First-principles data

CaNiRh in Imma by vdW-DF-cx => energy of formation -0.35 eV/atom
CuPt₈ in I4/mmm by vdW-DF3-opt1 => density of states within about 0.2 eV of the Fermi level 1.295 states/eV per atom